Simulation summary

Within HSE06 hybrid DFT, V₇NbO₈ [Cmm2, orthorhombic] is found to have a largest atomic moment of 2.17 μB and a magnetisation of 0.00 T.

Within r2SCAN meta-GGA, V2GaSn [Cmmm] is found to have a largest atomic moment of 1.46 μB.

Within r²SCAN+U, NiY₂SiO₆ [P2₁, monoclinic] is found to have a largest atomic moment of 1.66 μB, a magnetisation of 0.00 T and a lead of parallel spins over the best other order of -9 meV per magnetic atom.

Within r²SCAN+U, RuCuO₃ [Im3̄, cubic] is found to have a largest atomic moment of 1.11 μB, a magnetisation of 0.35 T and a size of the spin polarisation at Fermi level of 100 %.